{"compound": "AuCrS2", "space_group": "R-3m", "method": "PW91", "largest spin moment on one atom [μB]": 2.741}
{"compound": "barium iron niobate (Ba2FeNbO6)", "space_group": "I4/mmm", "method": "GGA-PBEsol", "largest spin moment on one atom [μB]": 3.902}
{"compound": "HfCo2SiGe", "space_group": "Pbcm", "method": "GGA-PBE", "largest spin moment on one atom [μB]": 0.000}
{"compound": "AlNiMnO4", "space_group": "Imma", "method": "r²SCAN", "largest spin moment on one atom [μB]": 4.110}
{"compound": "NbYMn2O6", "space_group": "Cc", "method": "TPSS", "largest spin moment on one atom [μB]": 4.442}
{"compound": "cubic VSrO3", "system": "at 12 GPa", "method": "r²SCAN", "remark": "doubtful", "largest spin moment on one atom [μB]": 0.948}
{"compound": "VCrBa2O6", "space_group": "Fm-3m", "method": "r²SCAN", "largest spin moment on one atom [μB]": 2.720}
{"compound": "FeBi2LaO6", "space_group": "R3", "system": "at 15 GPa", "method": "GGA-PBEsol", "largest spin moment on one atom [μB]": 3.880}